SevenNet-0 (machine-learned potential) run on WNi3 in P63/mmc finished: volume = 11.9 A^3/atom
r2SCAN run on BaSb3 in #12, germanium atom occupying an antimony lattice site (3-fold site), 1 in 24 finished: substitution energy = 0.30 eV
r2SCAN+D3(BJ)-ATM+SOC run on Sb2SSe2 in #160, bromine atom occupying a sulfur lattice site, 1 in 7 (remark: doubtful: it includes the strain energy of another functional's geometry) finished: substitution energy = -0.25 eV
PBEsol run on USeTe in #62 finished: DOS near EF (about ±0.4 eV) = 2.082 states/eV per atom, spin polarisation near the Fermi level = 92.38 %, maximum local spin moment = 1.918 μB
HSE06 run on In4Zr5Hf(110) surface in #123, 6.6 Å film finished: E_vac − EF = 3.88 eV
SevenNet-0 (machine-learned potential) run on NbZrN in #129 finished: volume = 14.3 A^3/atom
optPBE-vdW run on CuRuSrO5 in #15 finished: DOS near EF (about ±0.4 eV) = 0.675 states/eV per atom
r2SCAN+SOC run on Ir2ZnAl in Fm-3m finished: DOS near EF (about ±0.2 eV) = 0.255 states/eV per atom, mean magnitude of the group velocity on the Fermi surface = 9.011 10⁵ m/s
r2SCAN+SOC run on Cu3Pt4(100) surface in #139, 6.8 Å film (remark: doubtful: it includes the strain energy of another functional's geometry) finished: E_surf = 1.92 J/m^2
r2SCAN run on Mo3Si4Ge2 in #5 finished: ΔHf = -0.28 eV per atom
PBEsol run on SrLa2, (110) film, about 8 Å thick, with Ca for the outermost Sr finished: DOS near EF (about ±0.2 eV) = 1.683 states/eV per atom
r2SCAN run on Al4Ba2Si3Ge in #115, neutral vacant silicon site (5-fold site), 30-atom cell, from the pure elements finished: energy of formation = 2.06 eV
PBEsol+DMFT run on MoNbV2Te8 in #25 finished: largest local d moment surviving at long times in the paramagnet = 0.830 μB, highest instantaneous on-site magnetic moment of the d electrons = 2.031 μB
LDA run on Ni4Rh in #87 finished: DOS near EF (about ±0.2 eV) = 1.506 states/eV per atom, spin polarisation near the Fermi level = -42.64 %, maximum local spin moment = 0.676 μB
r2SCAN run on Ta2Pd9Te in P4/mmm, neutral Pd-on-Ta antisite, 24-atom cell (remark: doubtful) finished: DOS near EF (about ±0.4 eV) = 0.437 states/eV per atom
r2SCAN run on NiPdGe in #129, silver atom occupying a germanium lattice site, 1 in 8 finished: DOS near EF (about ±0.4 eV) = 0.333 states/eV per atom
PBEsol run on RhNb4(10-11) surface in #166, 11.4 Å film finished: E_surf = 2.88 J/m^2
TASK run on Y3Ca3As2PS3 in #8 finished: orientationally averaged effective hole mass (harmonic average) = 0.493 m_e
HSE06 run on GaHf2N in #160 finished: DOS near EF (about ±0.4 eV) = 0.274 states/eV per atom
WC run on Pd7AlGe2 in I4/mmm finished: DOS near EF (about ±0.4 eV) = 0.305 states/eV per atom
mTASK run on SnZr2HfS8 in #156 finished: theoretical max. energy gap near EF = 1.879 eV, theoretical energy gap between occupied and unoccupied states = 1.879 eV
rev-vdW-DF2 run on PtSn2NbTe7Se in #6 finished: volume = 28.9 A^3/atom
PBEsol run on Ru7Nb6 in #166 finished: DOS near EF (about ±0.4 eV) = 1.154 states/eV per atom, isotropic shear modulus μ (Hill approximation) = 89.74 GPa, isotropic Young's modulus in the Voigt–Reuss–Hill (VRH) scheme = 241.5 GPa, elastic stiffness c11 = 401.3 GPa, elastic stiffness c12 = 207.6 GPa, elastic stiffness c13 = 179.9 GPa
r2SCAN+D3(BJ) run on HP-Bi2O3 in P31c, Si substituting for Bi (3-fold site), 1 in 16 (remark: doubtful: the moment doesn't fit the electron count, so bands are partly filled on this k-mesh) finished: cell spin magnetic moment = 0.669 μB, maximum local spin moment = 0.031 μB